Simulation summary

When the (101) face of Nb-Rh compound Nb2Rh (space group I4/mcm, tetragonal) (6.0 Å thick layer) is calculated with r2SCAN+SOC, the electron work function is 4.28 eV. When the (100) face of Ir-Rh compound Ir5Rh4 (space group I4/mmm, tetragonal) (16.1 Å thick layer) is calculated with HSE06 hybrid DFT, the electron work function is 4.60 eV. As measured, Eu (bcc, Im-3m) has a work function of 2.5 eV. When the (10-11) face of europium (Eu) (space group P6_3/mmc, hexagonal) (11.6 Å thick layer) is calculated with r2SCAN meta-GGA, the electron work function is 3.00 eV. When the (100) surface of WRu3 (space group I4/mmm) (5.7 Å film) is calculated with AM05, the electron work function is 4.41 eV.